{"formula": "Ba4SO3", "sg": "P-43m", "xc": "PBEsol", "formation energy from the elements [eV atom⁻¹]": -2.35}
{"formula": "GdNb2Al4", "sg": "I4/mmm", "xc": "r²SCAN", "density of electronic states g(E) within roughly 0.2 eV on either side of the Fermi level [states/eV per atom]": 0.576, "spin polarization near E_F [%]": -18.65, "largest on-site spin moment [μB]": 6.890}